DFT results

We ran r²SCAN on a neutral indium vacancy in tetragonal Zr7RhInAl [P4/mmm, #123] and found that its vacancy-induced Δμ_tot is 0.00 Bohr magnetons.